{"formula": "VSrTeO6", "sg": "P-31c", "xc": "DFT-r2SCAN", "magnitude of the V quadrupole coupling constant [MHz]": 12.4, "position of the highest-frequency peak in the vanadium NQR spectrum [MHz]": 2.65, "V_zz(Te) [×10²¹ V/m²]": 2.07, "electric field gradient asymmetry η at the tellurium nucleus": 0.50, "V_zz(O) [×10²¹ V/m²]": 8.61, "electric field gradient asymmetry η at the oxygen nucleus": 0.39}
{"formula": "In3Au5", "sg": "Cmcm", "xc": "DFT-r2SCAN", "ε_2^inter(3 eV)": 6.0, "ε_2^inter(5 eV)": 4.2}
{"formula": "BaPdCu2", "sg": "R3m", "xc": "DFT-r2SCAN", "hyperbolic spectral bandwidth Δ(ħω) [eV]": 0.00, "average interband ε₂ between 800 and 2500 nm": 18}
{"formula": "Ca3Cu2In9", "sg": "Immm", "xc": "DFT-r2SCAN", "position of the reflectivity dip [nm]": 600, "reflectance R(λ_dip) [%]": 62}
{"formula": "AlZn2Rh4Mg", "sg": "P4/mmm", "xc": "DFT-r2SCAN", "Rh–Al nearest-neighbor distance [angstrom]": 2.57, "Rh–Zn nearest-neighbor distance [angstrom]": 2.57, "Mg–Rh nearest-neighbor distance [angstrom]": 2.63}
{"formula": "Zn2Tl3NaF8", "sg": "P-3m1", "xc": "r2SCAN + spin-orbit coupling", "SOC-induced valence-band spin splitting [meV]": 0.00, "linear spin-splitting coefficient for holes [eV Å]": 0.00, "conduction band spin-splitting energy [meV]": 0.00, "conduction band spin splitting parameter α_c [eV Å]": 0.00}
{"formula": "Al2MgY3", "sg": "P-3m1", "xc": "DFT-r2SCAN", "remark": "metallic, and in good metals electrons carry most of the heat", "bulk/shear modulus ratio": 1.55, "longitudinal sound velocity [km/s]": 5.32, "transverse wave speed c_T [km/s]": 3.14, "average sound speed v_avg [km/s]": 3.48, "θ_D [K]": 357, "amorphous limit of the lattice thermal conductivity [W/mK]": 0.77}
{"formula": "AlGa5Mg", "sg": "P4/mmm", "xc": "DFT-r2SCAN", "shear modulus [GPa]": 18.1, "elastic modulus [GPa]": 49.5, "Poisson ratio (ν)": 0.36, "crystal density [g/cm3]": 5.17, "bulk modulus B [GPa]": 61.1, "universal anisotropy": 1.3}
{"formula": "AuNaS3", "sg": "C2/c", "xc": "DFT-r2SCAN", "density of states effective mass for electrons [mₑ]": 1.3, "effective density of states in the conduction band at 300 K [cm^-3]": 3.7e+19, "splitting between the lowest and second-lowest conduction bands [eV]": 0.97, "effective mass of holes [mₑ]": 1.3, "hole density-of-states effective mass [mₑ]": 1.7, "valence-band effective DOS at 300 K [cm^-3]": 5.4e+19}
{"formula": "BiLaSrBaO6", "sg": "Pc", "xc": "DFT-r2SCAN", "valence-band separation E_v1 − E_v2 [eV]": 0.00}
{"formula": "Ga2Cu3Y", "sg": "Cmmm", "xc": "DFT-r2SCAN", "remark": "metallic, and in good metals electrons carry most of the heat", "electronic thermal conductivity LσT at 300 K (Wiedemann–Franz) [W/mK]": 61, "bulk/shear modulus ratio": 1.79, "longitudinal sound velocity [km/s]": 5.19, "transverse wave speed c_T [km/s]": 2.94, "average sound speed v_avg [km/s]": 3.27, "θ_D [K]": 390, "amorphous limit of the lattice thermal conductivity [W/mK]": 0.99}
{"formula": "CeNp3O8", "sg": "Cmmm", "xc": "DFT-r2SCAN", "net spin moment [μB/atom]": 0.75}